According to MACE-MPA-0 (machine-learned potential), the (100) surface of BaPdGeSi2 (I4mm) (8.8 Å film) has a surface energy γ of 0.71 J/m2.

According to LDA, the (001) face of orthorhombic intermetallic AgCuAu2Sn2 (Immm, orthorhombic) (13.5 Å thick) (remark: doubtful: it includes the strain energy of another functional's geometry) has a surface energy γ of 0.93 J/m2.

At the PBEsol level, the (10-10) face of hexagonal intermetallic Sr2Cu3Al6 (P-62m, hexagonal) (13.4 Å thick) shows a surface energy γ of 0.94 J/m2.

At the PBEsol+U level, the (001) face of triclinic magnesium titanium oxide MgTiO3 (P-1, triclinic) (10.1 Å thick) (remark: doubtful: it includes the strain energy of another functional's geometry) shows a surface energy γ of 0.71 J/m2.

At the optB88-vdW level, the (001) surface of alpha-cristobalite SiO2 (P41212) (5.3 Å film) (remark: doubtful: it includes the strain energy of another functional's geometry) shows a surface energy γ of 1.97 J/m2. In the lab, SiO2 (phase not stated) shows a mean surface energy of 0.287 J/m².

According to LDA, the (100) face of tetragonal MgZn2SSe2 (I-4m2, tetragonal) (6.0 Å thick) (remark: doubtful: it includes the strain energy of another functional's geometry) has a surface energy γ of 0.58 J/m2.

At the HSE06 level, the (110) face of tetragonal intermetallic Mg2La3In (P4/mmm, tetragonal) (5.5 Å thick) (remark: doubtful: it includes the strain energy of another functional's geometry) shows a surface energy γ of 0.83 J/m2.

At the r2SCAN level, the (001) surface of Cu2HfS2Se (C2/m) (19.9 Å film) shows a surface energy γ of 0.44 J/m2.

According to PBEsol, the (001) face of orthorhombic intermetallic MnCo2 (Cmcm, orthorhombic) (5.8 Å thick) (remark: doubtful) has a surface energy γ of 3.07 J/m2.

According to PBEsol, the (10-10) face of hexagonal intermetallic FeCo5 (P-62m, hexagonal) (14.8 Å thick) has a surface energy γ of 2.85 J/m2.

At the HSE06 level, the (11-20) face of CaAl2Si2-type BaMg2As2 (13.4 Å thick) shows a surface energy γ of 0.71 J/m2.

According to r2SCAN+SOC, the (110) surface of HfAgCuIn (F-43m) (11.5 Å film) (remark: doubtful: it includes the strain energy of another functional's geometry) has a surface energy γ of 1.32 J/m2.